Q: What does rev-vdW-DF2 give for CaRuCdH6 (Cm)?
A: The atomic volume is 10 Å³/atom.

Q: What does hybrid DFT (HSE06) give for SrAuAs (P6̄m2) (fixed SrAuP cell)?
A: The calculated VBM–CBM gap is 0.0 eV.